At the AMSET (on r²SCAN's bands) level, CuAlTe2 (I-42d) (wavelength: 580, thickness: 600, diameter: 10, bias: 0.5, gap: HSE06, bands: semilocal, shift: -0.27) (remark: with an input set by hand) shows an electron drift mobility in the photodiode of 268.9 cm² V⁻¹ s⁻¹ and a mobility μ_p of holes in the photodiode material of 195.6 cm² V⁻¹ s⁻¹.